Calculated properties

crystal; space group; case; functional; remark; result; expt.
Mo-Ni-Al compound MoNi₉Al₂; P4/mmm; -; vdW-DF3-opt1; doubtful: the average over energy may be far from the value at the Fermi level itself, and can even change the other way; DOS within ~0.4 eV of E_F 0.683 states/eV per atom; -
MgHg3Te4; P-43m; Ag substituting for Hg, 1 in 12; r²SCAN; -; ΔE_sub 0.6 eV; -
Ba₄GeBr₄; C2/m; neutral germanium on the bromine site (5-fold site), 27-atom supercell; TM; doubtful; "calculated largest energy gap near the Fermi level 0.296 eV; calculated energy gap between occupied and unoccupied states 0.000 eV"; -
Ta-V-Rh-Ni compound Ta₂VRh₃Ni₆; C2/m; -; GGA-PBEsol; -; V/N 12 A^3/atom; -
Y3Al2; P4/mbm; neutral Al-on-Y antisite (6-fold site), 30-atom cell, Y-rich; r2SCAN+D3(BJ)-ATM; -; formation energy 2.2 eV; -
Cu₂ZnSiSe₂Te₂; C2; indium substituting for zinc, 25% In doping; TM; -; calculated energy gap between occupied and unoccupied states 0.000 eV; -
Ag-In compound Ag₃In; P6₃/mmc; -; HSE; -; calculated band gap 0.0 eV; -
K2PuCl6; C2/m; F substituting for Cl (2-fold site), 1 in 24; GGA-PBEsol; -; "net spin magnetization integrated over the cell 16 Bohr magnetons; maximum spin magnetic moment on a single atom 3.952 Bohr magnetons"; -
Ba-Zn-Hg-In compound Ba₆Zn₂HgIn₃; Immm; -; r2SCAN-L; -; DOS within ~0.4 eV of E_F 0.744 states/eV per atom; -
cesium tin mercury bromide (Cs₂SnHgBr₆); R3̄; -; HISS; -; "calculated min. direct gap 2.030 eV; reciprocal of the direction-averaged inverse hole effective mass 0.415 m_e"; -
Cu3Au-type Ni₃In (311) surface; -; 6.7 Å thick film; HISS; -; total magnetic moment per atom 0.6 μB per atom; -
NaLiAu2Br4; P2/m; -; GGA-PBEsol; -; V/N 29 A^3/atom; -
Pt-Cu compound Pt₃Cu; Cmmm; neutral vacancy on the copper sublattice, Pt-rich limit, 32-atom supercell; r2SCAN+D3(BJ)-ATM; -; formation energy 0.6 eV; -
Mn₂SSe₂; R3̄m; -; DFT-LDA; -; "DOS within ~0.2 eV of E_F 0.747 states/eV per atom; spin polarization near the Fermi level 0.96 %; Hill shear modulus 29.00 GPa; aggregate Young's modulus Y (VRH) 74.21 GPa; elastic stiffness constant C11 121.7 GPa; elastic stiffness constant C12 46.81 GPa"; -
PbCd₂SeTe₂; Cm; -; DFT-LDA; -; reciprocal of the direction-averaged inverse hole effective mass 0.612 m_e; -
CoPtNiCuAl4; I4mm; -; GAM; doubtful: it includes the strain energy of another functional's geometry; formation energy referenced to the P4mm phases of Co₂NiCuAl₄ and Pt₂NiCuAl₄ 2.861 meV atom⁻¹; -
Ag2AlGaTe4; I-4; Ge substituting for Al, 1 in 4; r²SCAN; -; ΔE_sub 1.9 eV; -
MoReS4; Pmmn; sheet, 2 layers; rev-vdW-DF2; -; energy of cleavage 0.4 J/m2; -
Ti-Ta-Al compound TiTaAl₂; P4/mmm; zinc substituting for aluminum, 1 in every 16 substituted; r2SCAN+SOC; -; ΔE_sub 0.5 eV; -
Pt4Cu3Al3; P3m1; neutral Pt vacancy (next to 4 Al and 4 Cu), 30-atom cell; HISS; -; DOS within ~0.4 eV of E_F 0.271 states/eV per atom; -
magnesium zinc tin oxide (Mg₃ZnSn₂O₈); Imm2; neutral tin interstitial, 28-atom supercell; r²SCAN; -; "calculated largest energy gap near the Fermi level 1.196 eV; calculated energy gap between occupied and unoccupied states 1.196 eV"; -
La3Pd; Pnma; -; r2SCAN+SOC; -; ΔE_f -0.4 eV per atom; -
Ba₂NdCu₂NbO₈; P4/mmm; -; HSE; -; maximum spin magnetic moment on a single atom 2.922 Bohr magnetons; Ba2NdCu2NbO8 (phase not stated): ordered moment = 0.74 μB (powder, for Nd, along c, saturation moment, neutron diffraction)
NbW₃Se₇Te; P3m1; neutral vacancy on the selenium sublattice (site 4 of 7), 48-atom supercell; r2SCAN+rVV10; -; DOS within ~0.4 eV of E_F 0.152 states/eV per atom; -